Simulation summary

| Crystal | System | Functional | Remark | log₁₀ of the uptake selectivity ratio, TiN(100) over Al2O3, at 150 °C | log₁₀ of the uptake selectivity ratio, TiN(100) over Al2O3, at 250 °C | log₁₀ of the uptake selectivity ratio, TiN(100) over Al2O3, at 350 °C |
|---|---|---|---|---|---|---|
| bare TiN(100) surface versus an amorphous Al2O3 surface with 7.2 OH per nm² | initial uptake of Mo(C6H6)2 with no inhibitor, gas-phase precursor at a pressure of 10 Pa | transition-state theory on r2SCAN+rVV10 (no better than guessing on published processes) | this method missed its lab check on sticking probabilities; first steps on ideal surfaces, not a film's selectivity; one patch of a glass that a learned potential made; the slab has a lower form; this approach missed its lab check on selectivity; uptake on Al2O3 is rough | 7.3 | 5.8 | 4.7 |